Computed values

## Sr2Ni2SiGe (space group Pmm2), neutral silicon vacancy, pure-element reservoirs, 24-atom supercell
GGA-PBE results
remark: doubtful: it includes the strain energy of another functional's geometry
formation energy: 2.0 eV